Calculated properties

With r2SCAN+rVV10, we obtain for a sheet of SnZrO3 in R-3 (2 layers) an electron effective mass of 1.79 m_e.
With DFT-r2SCAN, we obtain for the (100) surface of CaNi2SiAs in I4mm (4.0 Å film) a work function of 4.0 eV.
With DFT-HSE06, we obtain for a Cd substitutional on Mn (Cd$_{\mathrm{Mn}}$) in Li$_2$MnBr$_5$ in Cm (1 in every 4 substituted) a lattice constant a of 10.69 Å, a lattice constant b of 8.891 Å, a lattice constant c of 6.108 Å, a mean distance from the doped site to its 5 nearest neighbours of 2.720 Å and a change in volume per atom of 1.663 %.
With DFT-HSE06, we obtain for the (110) Ti$_4$Ga$_5$Sn surface in P4/m (13.4 Å thick layer) (remark: doubtful: it includes the strain energy of another functional's geometry) a surface energy of 2.0 J/m2.